First-principles data

Task: estimate the r2SCAN+rVV10 result for the reaction O-Zr(NEtMe)3* + N2H4 → O-Zr(NEtMe)2(NHNH2)* + HNEtMe (co-reactant's ligand exchange; following O-H* + Zr(NEtMe)4 → O-Zr(NEtMe)3* + HNEtMe; the grafted Zr is bonded to one O and one OH of the surface) on α-cristobalite SiO2(101) with 4.9 single silanols per nm² (1.63 nm² cell) (remark: not checked against measurements; other bonds change too).
Answer: reaction energy (from the separated reactants to the separated products) -1.44 eV and reaction energy (from the separated reactants to the adsorbed products, before desorption) -1.38 eV

Q: What does rev-vdW-DF2//r2SCAN+rVV10 give for the reaction SiHCl2* → SiHCl* + Cl* (decomposition of an adsorbed fragment; the group's Cl moves to a surface Si atom that is three or more bonds from its site, and its Si atom bonds to a surface Si atom that is two bonds from its site) at the two atoms of one dimer (Si-SiHCl2 and Si-H) on otherwise clean Si(001)-2×1 (2.36 nm² cell) (remark: not checked against measurements; the reference surface relaxed to a lower form)?
A: The reaction energy (to the product, at the best site found) is -0.70 eV.

Task: estimate the r2SCAN+rVV10//rev-vdW-DF2 result for the reaction SiH4* → SiH3* + H* on Si-terminated Mo3Si(110) precovered with 8.9 Cl per nm² (1.35 nm² cell) (remark: not checked against measurements; the layer rearranges into a higher form than its reference, and a lower one may exist).
Answer: reaction energy (each species adsorbed separately) 0.47 eV

Task: estimate the HSE06-D3(BJ)//r2SCAN+rVV10 result for the reaction Si2H6(g) → SiH3* + SiH3* (dissociative adsorption; SiH3 goes to the Ge atom and SiH3 to the Ga atom) at the two atoms of one dimer (bare Ge and bare Ga) on 2×1-reconstructed Ge(001), otherwise H-terminated (2.56 nm² cell) (remark: not checked against measurements; its electronic state is in doubt).
Answer: reaction energy (from the separated reactants to the product) -1.22 eV

Q: What does RPBE//rev-vdW-DF2 give for the reaction HfCp(NH)Cl2* → HfCpNCl2* + H* on Hf/N-terminated HfN(100) (remark: this method puts whole depositions too far uphill)?
A: The reaction energy (each species adsorbed separately) is 0.34 eV.

Q: What does rev-vdW-DF2 give for the transfer of one hydrogen atom from NH3* to the surface, leaving NH2*, on Ir(111) initially covered with 1.9 Cp rings/nm² (1.61 nm² cell) (remark: not checked against measurements; the layer rearranges into a lower form than its reference; the layer has a lower arrangement that the search missed)?
A: The reaction energy (each species adsorbed separately) is 0.24 eV.

Q: What does RPBE//rev-vdW-DF2 give for the reaction Zr(CH3)2* → Zr(CH2)(CH3)* + H* on Si-terminated ZrSi2(021) (axes c < a < b) (remark: this method puts whole depositions too far uphill)?
A: The reaction energy (each species adsorbed separately) is -0.58 eV.

Task: estimate the RPBE//r2SCAN+rVV10 result for the ligand transfer F* + AlCl(CH3)2 → CH3* + AlFCl(CH3), which hands CH3 to a top Hf atom (originally bonded to 6 F; already with 2 CH3 in place of as many F) on HfF4(100) (1.52 nm² cell) (remark: not checked against measurements; other bonds change too; the product has a lower form).
Answer: reaction energy (from the separated reactants to the separated products) 1.90 eV and desorption energy of the gaseous product 0.78 eV

Task: estimate the optB88-vdW//rev-vdW-DF2 result for the reaction cyclo[CCH(O)CH2CH2CCHCH2CH2]* → cyclo[CCH(O)CH2CH2CCHCHCH2]* + H* on Rh(100) (remark: not checked against measurements).
Answer: reaction energy (each species adsorbed separately) -0.49 eV

Q: What does rev-vdW-DF2//r2SCAN+rVV10 give for the etch step (*N)SiF3 + HF(g) + HF(g) → *NH + HF(g) + SiF4(g) (HF breaking the last Si-N back bond, with a second HF as the proton's relay; once the site has reacted with 2 HF; the site also has a dative bond to *NH2) on amorphous Si3N4 with 4.3 NH2 and 4.3 NH per nm² (at the Si that starts bonded to F at 1.61, F at 1.61, F at 1.63, N at 1.73 and N at 2.15 Å, whose 1.73 Å bond breaks, 1.16 nm² cell) (remark: not checked against measurements; its edge-sharing tetrahedra may be unusually reactive; one patch of a glass that a learned potential made; one site of one small amorphous model; the surface is metastable, as it has a lower form)?
A: The reaction energy (from the separated reactants to the separated products) is -0.45 eV.

Task: estimate the rev-vdW-DF2 on r2SCAN+rVV10 geometries result for the reaction Al-O + NH3 → Al-NH2 + H-O of one molecule with one Al-O bond in Al2SiO5 with an amorphous structure (at one 1.7 Å bond picked for a low transition state, with the attacked Al bonded to 4 O, and the leaving O to 2 Al at an angle of 126° to the bond) (remark: the same calculation in r2SCAN+rVV10 missed its lab check on reaction energies; a learned potential made the glass; other bonds change too; the search is unsure in glasses with a metal; the attacked bond doesn't fully break).
Answer: reaction energy (from the free gas and the empty glass, negative if favourable) -0.66 eV

Task: estimate the RPBE//rev-vdW-DF2 result for the reaction MoF6* + SiH3* → MoF5* + SiH3F* on Mo/Si-terminated tetragonal MoSi2(110) (remark: this method puts whole depositions too far uphill).
Answer: reaction energy (each species adsorbed separately) -1.66 eV

Task: estimate the r2SCAN+rVV10//rev-vdW-DF2 result for the reaction AlH2Br* → AlH2* + Br* on W(110) (remark: this method puts whole depositions too far uphill).
Answer: reaction energy (each species adsorbed separately) -0.19 eV

Task: estimate the r2SCAN+rVV10 result for the etch step (*Si)SiH3 → *SiH + SiH2(g) (SiH2 leaving; once the site has reacted with 2 H2) on Si0.5Ge0.5(100)-(2×1), with one H on each dimer atom (at the Si that starts bonded to H at 1.48, H at 1.49, H at 1.49 and Si at 2.35 Å, whose 1.48 Å bond breaks, whose 2.35 Å bond breaks, 1.22 nm² cell) (remark: this method missed its lab check on desorption; may include the relief of strain in an etched pit; one random arrangement of the alloy).
Answer: reaction energy (to the separated products) 2.84 eV

Q: What does rev-vdW-DF2 give for the reaction SiCl2N(CH3)2* → SiClN(CH3)2* + Cl* on Si-terminated Mo5Si3(110) (remark: not checked against measurements)?
A: The reaction energy (each species adsorbed separately) is -0.50 eV.

Task: estimate the optB88-vdW//rev-vdW-DF2 result for H loss from CH3CCHCCH2* to give CH2CCHCCH2* and H* on the Al-terminated (100) facet of RuAl already carrying 7.4 Al adatoms per nm² (1.07 nm² cell) (remark: not checked against measurements).
Answer: reaction energy (each species adsorbed separately) 0.20 eV